DFT results

[HSE06] BaTiAs2O8 (P-3), +3% biaxial strain in the (0001) plane: theoretical VBM–CBM gap = 4.45 eV
[GGA-PBEsol] AgSn2InTe4 (P2/m), +3% biaxial strain in the (100) plane: DOS near EF (about ±0.2 eV) = 0.365 states/eV per atom, ΔE vs. the undeformed cell = 8.962 meV atom⁻¹, average in-plane stress (σxx + σyy)/2 (tensile > 0) = 1.735 GPa
[HSE06+D3(BJ)] C7F9N (Fdd2): theoretical lowest direct band-gap energy E_dir = 5.802 eV
[r²SCAN] NiCu (Pm-3m): DOS near EF (about ±0.2 eV) = 1.421 states/eV per atom, mean Fermi speed = 1.986 10⁵ m/s, near-EF spin polarization = -68.78 %, largest atomic spin magnetic moment = 0.228 Bohr magnetons